Computed values

## amorphous Hf18.18Si18.18N18.18O45.45 (at.%), native N interstitial, site-averaged
HSE06 hybrid DFT results
remark: this method failed its lab check in oxides; a learned potential made the glass
E(+/0) - E_VBM: 1.92 eV
E_CBM - E(+/0): 2.47 eV
E(0/-) - E_VBM: 2.19 eV
E_CBM - E(0/-): 2.20 eV
E(2-/3-) - E_VBM: 1.87 eV
E_CBM - E(2-/3-): 2.51 eV